ordered AlP0.4Sb0.6 (R3m), (11-20) face, 4.2 Å thick by HSE06 → surface energy per unit area 0.5 J/m2
Cr2MoVO6 (R3), Au substituting for Cr (site 2 of 2), 1 in 8 by PBEsol → substitution energy 5.1 eV
WMoCu2Al8 (P312), Zn_Al (next to 6 Al, 3 Cu and 3 W), site fraction 1/24 by HSE06 → substitution energy 0.5 eV
Ti2Nb3N5 (C2/m) by WC → average DOS within approximately ±0.2 eV of the Fermi level 0.431 states/eV per atom
PdAuSn (I4mm), Cd_Au, site fraction 1/9 by mBEEF → average DOS within approximately ±0.4 eV of the Fermi level 0.369 states/eV per atom
Zr2RhAu6 (C2/m), (010) surface, 5.8 Å film by PET-OMAD-S (machine-learned potential) → surface energy per unit area 1.7 J/m2
ordered GaP0.5Sb0.5 (P3m1), (11-20) face, 4.1 Å thick by r2SCAN → electron affinity 3.7 eV
Mg3Y3Zn2Al (P31m), V_Zn^{0}, 27-atom cell, μi = μi(pure element) by r2SCAN+SOC (remark: doubtful: it includes the strain energy of another functional's geometry) → E_form 1.8 eV
perovskite LaZrNO2, C_N, site fraction 1/8 by r2SCAN+D3(BJ) (remark: doubtful) → net μ_spin per cell 0.333 μ_B, maximum local spin moment 0.166 μ_B
ZrTi3Ge2 (I4mm), (100) surface, 5.6 Å film by PBEsol → workfunction 3.8 eV
Hf2GaC (P63/mmc), In_Ga, site fraction 1/8 by HSE06 → average DOS within approximately ±0.4 eV of the Fermi level 0.238 states/eV per atom
Pb6S2TeSe3 (Cm) by r2SCAN (remark: doubtful) → effective mass of electrons 0.16 mₑ
Hf2TaSe3Te3 (P1) by r2SCAN+D3(BJ) → lattice constant a 3.760 angstrom, b-axis length 7.602 angstrom, lattice constant c 9.306 angstrom, theoretical density 7.896 g/cm3, ⟨dNN⟩ 2.694 angstrom, average nearest-neighbor distance around Ta (CN = 6) 2.709 angstrom
ScTiAg4 (P4/mmm), Pt_Ag (next to 5 Ag, 4 Sc and 1 Ti), site fraction 1/16 by r2SCAN → average DOS within approximately ±0.4 eV of the Fermi level 0.427 states/eV per atom, spin polarisation of the electronic states near the Fermi level 11.32 %, net μ_spin per cell 3.511 μ_B, maximum local spin moment 0.813 μ_B
LaVO3 (Pnma), (100) surface, 11.0 Å film by HSE06 (remark: not the ground state) → VBM depth below vacuum 4.1 eV
YAgSeTe (Cmm2), V_Y^{0} (next to 4 Se and 2 Te), 32-atom cell, μi = μi(pure element) by PBEsol → E_form 6.2 eV